Computed values

| crystal | symmetry | method | result |
|---|---|---|---|
| GeSc2Se3S | Imm2 | DFT (PBE) | mean distance from S to its 4 nearest neighbours 2.681 Å |
| Cd10Hg2SeSTe10 | P1 | DFT (PBEsol) | mean distance from S to its 4 nearest neighbours 2.583 Å |
| AgInSeS | I212121 | DFT (PBE) | mean distance from S to its 4 nearest neighbours 2.545 Å |
| MgCdZnS2O | Cmc21 | DFT (PBE) | mean distance from S to its 4 nearest neighbours 2.488 Å |
| CdHgZn2Se3S | Pm | DFT (PBEsol) | mean distance from S to its 4 nearest neighbours 2.439 Å; mean distance from Se to its 4 nearest neighbours 2.546 Å |
| Zn3SeS2 | Imm2 | r2SCAN meta-GGA | mean distance from S to its 4 nearest neighbours 2.340 Å |
| Ca8Bi4SO | Cmmm | DFT (PBEsol) | mean distance from S to its 4 nearest neighbours 2.604 Å |
| Cd10Se8TeS | C222 | DFT (PBE) | mean distance from S to its 4 nearest neighbours 2.592 Å |
| dolerophanite (Cu2SO5) | - | DFT (PBE) | mean distance from S to its 4 nearest neighbours 1.501 Å |
| Cd2SeSO8 | Pm | DFT (PBE) | mean distance from S to its 4 nearest neighbours 1.496 Å; mean distance from Se to its 4 nearest neighbours 1.679 Å |
| CdZn3SeS2Te | Pmm2 | DFT (PBE) | mean distance from S to its 4 nearest neighbours 2.452 Å |
| Zn6TeSO4 | Cm | DFT (PBE) | mean distance from S to its 4 nearest neighbours 2.387 Å; mean distance from Te to its 4 nearest neighbours 2.642 Å |